Q: What does HISS + transition-state theory with r²SCAN prefactors give for hydrogen interstitial in low-density a-InGaZnO4 with a density of 5.53 g cm⁻³ (model 6 (168 atoms/cell)) (remark: a learned potential made the glass; the activation energy is too high, to judge by measurements)?
A: The log10 of the defect diffusivity in cm²/s, charge +1, 100 °C is -20.6, the log10 of the defect diffusivity in cm²/s, charge +1, 200 °C is -16.8, the log10 of the defect diffusivity in cm²/s, charge +1, 300 °C is -14.4 and the log10 of the defect diffusivity in cm²/s, charge +1, 400 °C is -12.7.